First-principles data

Ca$_2$Mg(PO$_4$)$_2$·2H$_2$O [P$\bar{1}$, triclinic] was studied in r2SCAN with HSE06 band edges (remark: only lower bounds), where its p type limit above valence band equals 1.58 eV and its n type limit below conduction band equals 3.31 eV. Within r2SCAN+rVV10 with HSE06 band edges, zinc azide [P2$_1$/c, monoclinic] is found to have a p type limit above valence band of 2.98 eV and a n type limit below conduction band of 1.77 eV. Cd$_4$OS$_3$ [Pmn2$_1$, orthorhombic] was studied in r2SCAN with HSE06 band edges, where its p type limit above valence band equals 0.67 eV and its n type limit below conduction band equals -1.40 eV. AgInGeTe$_4$ [I$\bar{4}$, tetragonal] was studied in r2SCAN+rVV10 with HSE06 band edges, where its p type limit above valence band equals 0.09 eV and its n type limit below conduction band equals 0.33 eV. Within r2SCAN with HSE06 band edges, magnesium orthogermanate [Imma, orthorhombic] is found to have a p type limit above valence band of 2.09 eV and a n type limit below conduction band of 0.45 eV. NbRhGe [F$\bar{4}$3m, cubic] was studied in r2SCAN with HSE06 band edges, where its p type limit above valence band equals 0.10 eV and its n type limit below conduction band equals -0.49 eV. CdZn$_4$Te$_4$S [Imm2, orthorhombic] was studied in r2SCAN+rVV10 with HSE06 band edges, where its p type limit above valence band equals -0.54 eV and its n type limit below conduction band equals 0.17 eV. rhombohedral indium oxide was studied in r2SCAN with HSE06 band edges, where its p type limit above valence band equals 0.95 eV and its n type limit below conduction band equals -2.10 eV.